Calculated properties

transition-state theory on HSE06-D3(BJ)//r²SCAN+rVV10 gives the reaction MoCl5 → MoCl4* + Cl* on Ge(100)-2×1:H, with a single H on every dimer atom (1.28 nm² cell, gas at 10 Pa) (remark: r2SCAN+rVV10 missed its lab check on sticking probabilities; a lower path may exist; an electron probably moves on adsorption; its electronic state is in doubt; the product can fall back, so it assumes a further step that takes 1 s; with estimated vibrations) a lg(r$_{net}$ / s⁻¹) per site, competing pathways excluded, T = 150 °C of 1.6, a lg(r$_{net}$ / s⁻¹) per site, competing pathways excluded, T = 250 °C of 0.9, a lg(r$_{net}$ / s⁻¹) per site, competing pathways excluded, T = 350 °C of -1.1 and a lg(r$_{net}$ / s⁻¹) per site, competing pathways excluded, T = 450 °C of -2.7.
transition-state theory on optB88-vdW//r²SCAN+rVV10 gives the reaction O-H* + LaCp3 → O-La(C5H5)2* + CpH (LaCp3 = tris(cyclopentadienyl)lanthanum) on amorphous HfO2 with 6.7 OH per nm² (1.19 nm² cell, gas at 10 Pa) (remark: r2SCAN+rVV10 missed its lab check on sticking probabilities; one patch of a glass that a learned potential made) a lg(r$_{net}$ / s⁻¹) per site, competing pathways excluded, T = 150 °C of 4.1, a lg(r$_{net}$ / s⁻¹) per site, competing pathways excluded, T = 250 °C of 4.1, a lg(r$_{net}$ / s⁻¹) per site, competing pathways excluded, T = 350 °C of 4.1 and a lg(r$_{net}$ / s⁻¹) per site, competing pathways excluded, T = 450 °C of 4.0.
transition-state theory on HSE06-D3(BJ)//r²SCAN+rVV10 gives the reaction RuEt(CO)2* + H2 → RuH(CO)2* + C2H6 on Cu2O(100) with 5.6 bridging OH per nm² (a model of copper's native oxide), carrying the product of O-H* + RuCpEt(CO)2 → O-RuEt(CO)2* + CpH (1.43 nm² cell, gas at 10 Pa) (remark: not checked against measurements; a higher saddle may lie on the way; its electronic state is in doubt; the path was followed in a higher electronic state; the precursor's own reaction is doubtful) a lg(r$_{net}$ / s⁻¹) per site, competing pathways excluded, T = 150 °C of -9.8, a lg(r$_{net}$ / s⁻¹) per site, competing pathways excluded, T = 250 °C of -7.4, a lg(r$_{net}$ / s⁻¹) per site, competing pathways excluded, T = 350 °C of -5.8 and a lg(r$_{net}$ / s⁻¹) per site, competing pathways excluded, T = 450 °C of -4.6.
transition-state theory on r²SCAN+rVV10 predicts that the reaction InMe3 → InMe2* + Me* (InMe3 = trimethylindium) at a full inhibitor layer of aniline (bound by aniline → C6H6N* + ½ H2; 4.5 per nm²), less one molecule per cell, on clean TiN(100) surface (1.78 nm² cell, gas at 10 Pa) (remark: not checked against measurements; its electronic state is in doubt; the product can fall back, so it assumes a further step that takes 1 s; with estimated vibrations) has a lg(r$_{net}$ / s⁻¹) per site, competing pathways excluded, T = 150 °C of -11.1, a lg(r$_{net}$ / s⁻¹) per site, competing pathways excluded, T = 250 °C of -11.7 and a lg(r$_{net}$ / s⁻¹) per site, competing pathways excluded, T = 350 °C of -12.1.
transition-state theory on optB88-vdW//r²SCAN+rVV10 gives the reaction Hf(NMe2)4 → Hf(NMe2)3* + NMe2* (Hf(NMe2)4 = tetrakis(dimethylamido)hafnium) at a full inhibitor layer of octylphosphonic acid (bound by OctPO3H2 → PC8H18O3* + ½ H2; 5.7 per nm²), less one molecule per cell, on bare Ru(0001) slab (1.57 nm² cell, gas at 10 Pa) (remark: not checked against measurements; a surface atom is drawn up, over an unknown barrier; from a constrained structure, not a true saddle; the final products' energy is unknown; the reference layer relaxed to a lower form; with estimated vibrations) a lg(r$_{net}$ / s⁻¹) per site, competing pathways excluded, T = 150 °C of -96.3, a lg(r$_{net}$ / s⁻¹) per site, competing pathways excluded, T = 250 °C of -79.2 and a lg(r$_{net}$ / s⁻¹) per site, competing pathways excluded, T = 350 °C of -67.5.
transition-state theory on ωB97M-V//r²SCAN+rVV10 predicts that the reaction O-[C3H9Si]* + Cu(hfac)2 → O-Cu(hfac)* + [C3H9Si]hfac (Cu(hfac)2 = bis(hexafluoroacetylacetonato)copper) at a full inhibitor layer of (dimethylamino)trimethylsilane (bound by SiMe3(NMe2) + H* → SiC3H9* + C2H7N; 0.7 per nm²) on methylated amorphous SiO$_{2}$ as a model for SiOCH, with 2.8 Si–CH$_{3}$ nm⁻² and 1.4 OH nm⁻² (1.45 nm² cell, gas at 10 Pa) (remark: not checked against measurements; an unconfirmed saddle; crowded by its periodic images; one patch of a glass that a learned potential made; the slab may have a lower form; with estimated vibrations) has a lg(r$_{net}$ / s⁻¹) per site, competing pathways excluded, T = 150 °C of -13.6, a lg(r$_{net}$ / s⁻¹) per site, competing pathways excluded, T = 250 °C of -11.4 and a lg(r$_{net}$ / s⁻¹) per site, competing pathways excluded, T = 350 °C of -10.0.
transition-state theory on optB88-vdW//r²SCAN+rVV10 gives the reaction Ru(tmm)(CO)3 → Ru(tmm)(CO)2* + CO (Ru(tmm)(CO)3 = tricarbonyl(trimethylenemethane)ruthenium) on β-Si3N4(0001) with 6.0 Cl and 6.0 NH per nm² (1.50 nm² cell, gas at 10 Pa) (remark: r2SCAN+rVV10 missed its lab check on sticking probabilities) a lg(r$_{net}$ / s⁻¹) per site, competing pathways excluded, T = 150 °C of -14.9, a lg(r$_{net}$ / s⁻¹) per site, competing pathways excluded, T = 250 °C of -11.9, a lg(r$_{net}$ / s⁻¹) per site, competing pathways excluded, T = 350 °C of -9.8 and a lg(r$_{net}$ / s⁻¹) per site, competing pathways excluded, T = 450 °C of -8.3.
transition-state theory on rev-vdW-DF2//r²SCAN+rVV10 predicts that the reaction [C4H7O]* + Ru(tmm)(CO)3 → [C4H7O]Ru(tmm)(CO)2* + CO (Ru(tmm)(CO)3 = tricarbonyl(trimethylenemethane)ruthenium) at a full inhibitor layer of butanal (bound by butanal → C4H7O* + ½ H2; 5.9 per nm²), less one molecule per cell, on bare Mo(110) (1.54 nm² cell, gas at 10 Pa) (remark: not checked against measurements; from a constrained structure, not a true saddle; the final products' energy is unknown; with estimated vibrations) has a lg(r$_{net}$ / s⁻¹) per site, competing pathways excluded, T = 150 °C of -33.9, a lg(r$_{net}$ / s⁻¹) per site, competing pathways excluded, T = 250 °C of -27.9 and a lg(r$_{net}$ / s⁻¹) per site, competing pathways excluded, T = 350 °C of -23.9.
transition-state theory on rev-vdW-DF2//r²SCAN+rVV10 gives the reaction Ru(PhEt)(Et-chd) → Ru(PhEt)* + Et-chd* (with further changes of bonds; Ru(PhEt)(Et-chd) = (1-ethyl-1,4-cyclohexadiene)(ethylbenzene)ruthenium) on bare C54-phase TiSi$_{2}$(001) (1.57 nm² cell, gas at 10 Pa) (remark: this method missed its lab check on sticking probabilities; a by-product's leaving isn't counted; a higher saddle may lie on the way; crowded by its periodic images; other bonds change too; the adsorbed molecule has a nearly broken bond; the product can fall back, so it assumes a further step that takes 1 s; the saddle may be that of another motion; the slab has a lower form) a lg(r$_{net}$ / s⁻¹) per site, competing pathways excluded, T = 150 °C of 0.5, a lg(r$_{net}$ / s⁻¹) per site, competing pathways excluded, T = 250 °C of 0.3, a lg(r$_{net}$ / s⁻¹) per site, competing pathways excluded, T = 350 °C of 0.2 and a lg(r$_{net}$ / s⁻¹) per site, competing pathways excluded, T = 450 °C of 0.1.
transition-state theory on ωB97M-V//r²SCAN+rVV10 predicts that the reaction O-H* + MoO2Cl2 → O-MoO2Cl* + HCl at a full inhibitor layer of ethanol (bound by EtOH + OH* → C2H5O* + H2O; 3.4 per nm²) on amorphous MoO$_{3}$, OH coverage 4.1 nm⁻² (native MoOx model) (1.46 nm² cell, gas at 10 Pa) (remark: not checked against measurements; from a constrained structure, not a true saddle; one patch of a glass that a learned potential made; the separated products may be too high; with estimated vibrations) has a lg(r$_{net}$ / s⁻¹) per site, competing pathways excluded, T = 250 °C of -4.6, a lg(r$_{net}$ / s⁻¹) per site, competing pathways excluded, T = 400 °C of -3.8 and a lg(r$_{net}$ / s⁻¹) per site, competing pathways excluded, T = 550 °C of -3.3.
transition-state theory on rev-vdW-DF2//r²SCAN+rVV10 predicts that the reaction C4H4N* + H2O → pyrrole + OH* at a full inhibitor layer of pyrrole (bound by pyrrole → C4H4N* + ½ H2; 4.7 per nm²) on bare W(110) slab (1.48 nm² cell, gas at 10 Pa) (remark: r2SCAN+rVV10 missed its lab check on layers' densities and losses; the loss may only thin the layer) has a lg(r$_{net}$ / s⁻¹) per site, competing pathways excluded, T = 150 °C of -2.7, a lg(r$_{net}$ / s⁻¹) per site, competing pathways excluded, T = 250 °C of -2.1, a lg(r$_{net}$ / s⁻¹) per site, competing pathways excluded, T = 350 °C of -1.7 and a lg(r$_{net}$ / s⁻¹) per site, competing pathways excluded, T = 450 °C of -1.4.
transition-state theory on rev-vdW-DF2//r²SCAN+rVV10 gives the reaction MoH2(PhEt)* + H2 → MoH2(H2)* + PhEt on Si(100)-(2×1), with one H on each dimer atom, carrying the product of Mo(PhEt)2 → Mo(PhEt)* + PhEt (with further changes of bonds) (1.18 nm² cell, gas at 10 Pa) (remark: not checked against measurements; a lower path may exist; a structure isn't fully relaxed; the adsorbed product is no minimum; the precursor's own reaction is doubtful; the products lie above the transition state) a lg(r$_{net}$ / s⁻¹) per site, competing pathways excluded, T = 150 °C of -24.8, a lg(r$_{net}$ / s⁻¹) per site, competing pathways excluded, T = 250 °C of -18.4, a lg(r$_{net}$ / s⁻¹) per site, competing pathways excluded, T = 350 °C of -14.0 and a lg(r$_{net}$ / s⁻¹) per site, competing pathways excluded, T = 450 °C of -11.0.
transition-state theory on r²SCAN+rVV10 gives the reaction Ge-H* + Si3H8 → Ge-SiH(SiH3)2* + H2 on Si0.5Ge0.5(100)-(2×1), with one H on each dimer atom (1.22 nm² cell, gas at 10 Pa) (remark: this method missed its lab check on sticking probabilities; one random arrangement of the alloy) a lg(r$_{net}$ / s⁻¹) per site, competing pathways excluded, T = 150 °C of -18.3, a lg(r$_{net}$ / s⁻¹) per site, competing pathways excluded, T = 250 °C of -14.9, a lg(r$_{net}$ / s⁻¹) per site, competing pathways excluded, T = 350 °C of -12.5 and a lg(r$_{net}$ / s⁻¹) per site, competing pathways excluded, T = 450 °C of -10.7.
transition-state theory on r²SCAN+rVV10 predicts that the reaction RuCp2 → C10H9Ru* + H* (by C-H scission; RuCp2 = bis(cyclopentadienyl)ruthenium) on bare Co(0001) slab (0.84 nm² cell, gas at 10 Pa) (remark: this method missed its lab check on sticking probabilities; a higher saddle may lie on the way; assumes that the H is carried off; crowded by its periodic images; the adsorbed molecule has a nearly broken bond; with estimated vibrations) has a lg(r$_{net}$ / s⁻¹) per site, competing pathways excluded, T = 150 °C of 2.0, a lg(r$_{net}$ / s⁻¹) per site, competing pathways excluded, T = 250 °C of 3.7, a lg(r$_{net}$ / s⁻¹) per site, competing pathways excluded, T = 350 °C of 4.1 and a lg(r$_{net}$ / s⁻¹) per site, competing pathways excluded, T = 450 °C of 4.0.
transition-state theory on optB88-vdW//r²SCAN+rVV10 gives the reaction [C6H6N]* + NiCp2 → C5H5* + [C6H6N]Ni(C5H5) (NiCp2 = bis(cyclopentadienyl)nickel) at a full inhibitor layer of aniline (bound by aniline → C6H6N* + ½ H2; 5.4 per nm²) on bare Cu(111) (1.48 nm² cell, gas at 10 Pa) (remark: not checked against measurements; a surface atom is drawn up, over an unknown barrier; from a constrained structure, not a true saddle; the final products' energy is unknown; with estimated vibrations) a lg(r$_{net}$ / s⁻¹) per site, competing pathways excluded, T = 150 °C of -25.8, a lg(r$_{net}$ / s⁻¹) per site, competing pathways excluded, T = 250 °C of -20.8 and a lg(r$_{net}$ / s⁻¹) per site, competing pathways excluded, T = 350 °C of -17.4.
transition-state theory on r²SCAN+rVV10 gives the reaction Ru(EtCp)2 → C14H17Ru* + H* (by C-H scission; Ru(EtCp)2 = bis(ethylcyclopentadienyl)ruthenium) at a full inhibitor layer of (dimethylamino)trimethylsilane (bound by SiMe3(NMe2) + H* → SiC3H9* + C2H7N; 2.5 per nm²) on model ruthenium native oxide, disordered RuO$_{2}$ on Ru(0001), OH density 3.8 per nm² (1.57 nm² cell, gas at 10 Pa) (remark: not checked against measurements; a product has no bond to the surface, and might desorb; from a constrained structure, not a true saddle; one patch of a glass that a learned potential made; the product can fall back, so it assumes a further step that takes 1 s; with estimated vibrations) a lg(r$_{net}$ / s⁻¹) per site, competing pathways excluded, T = 150 °C of -30.1, a lg(r$_{net}$ / s⁻¹) per site, competing pathways excluded, T = 250 °C of -27.1 and a lg(r$_{net}$ / s⁻¹) per site, competing pathways excluded, T = 350 °C of -25.1.